{"formula": "K3CaY3Te7", "sg": "R3m", "xc": "r2SCAN+rVV10", "relative mass loss Δm/m0 for the first Te removal step [%]": 43.6}